Calculated properties

* F7 Na3 Ru1 in Cm, at the lattice parameters of Ag3RuF7: hybrid DFT (HSE06) calculated energy gap 2.51 eV
* Te1 Zr2 in Cmcm: HSEsol+SOC calculated energy gap 0.00 eV
* S2 Se4 Ti1 Zr2 in P3m1, under biaxial strain of +2% in the (0001) plane, other dimensions fixed: DFT (LDA) (remark: doubtful: the gap is so narrow that the bands may be crossed or inverted) calculated energy gap 0.08 eV
* Ba1 Li4 Se3 in Cmcm: hybrid DFT (HSE06) calculated energy gap 3.39 eV
* BaNiF6 in R-3m, +1.5% biaxial strain in the (0001) plane: TPSS calculated energy gap 1.75 eV
* ZnCu7 in Fm-3m: AM05 calculated energy gap 0.00 eV
* Al4 In1 P1 Sb4 in I-4, pressurized to 1.5 GPa: hybrid DFT (HSE06) calculated energy gap 1.75 eV
* Cs2PbF2Br4 in C2/m, on the lattice of Cs2SnF2Br4: B3PW91 calculated energy gap 2.75 eV
* Fe4Co4PtNi in Amm2, at 15 GPa: DFT (PBEsol) calculated energy gap 0.00 eV
* F6 Ga1 Tl1 in R-3: DD-r2SCANH calculated energy gap 7.24 eV
* Ga2 La1 Pt2 in P4/nmm: SCAN calculated energy gap 0.00 eV
* Sc2InGaN4 in Ima2: DFT (r2SCAN) calculated energy gap 2.21 eV
* Cs3Tl2GaO6 in C2/m, +1.5% biaxial strain in the (010) plane: HLE16 calculated energy gap 1.80 eV
* Ag1 Cu7 in P-6m2, pressurized to 6 GPa: SCAN calculated energy gap 0.00 eV
* D024 ZrPd3: hybrid DFT (HSE06) calculated energy gap 0.00 eV
* Au1 C2 Pd5 in C2, at the lattice parameters of NiPd5C2: HSE03 calculated energy gap 0.00 eV